Calculated properties

## MoNi5 [Cmmm]
SCAN+rVV10 results
electronic DOS in a window of about ±0.2 eV centered on the Fermi energy: 0.867 states/eV per atom

## In2BiSe2S2 [Imma, #74]
LDA results
remark: doubtful: it includes the strain energy of another functional's geometry
energy relative to the composition-weighted average of In2BiS4 and In2BiSe4 in their Imma forms: 7.487 meV/atom